DFT results

DD-PBE0 on HSE06 geometries gives Sc on Hf's site next to Zr on Hf's site in HfO2 in Pca21 (charge 0, spin 1/2, about C1 symmetry, nucleus: Sc with 7 O at 2.11 to 2.30 Å, part of the defect, 2.16 Å from the atom with the most spin) (remark: transition-metal guests' couplings missed their lab check; the electron may be partly the host's own) a ⁴⁵Sc isotropic hfc constant of -14.1 MHz and an anisotropic hyperfine constant b of ⁴⁵Sc (A∥ = a + 2b) of -0.32 MHz.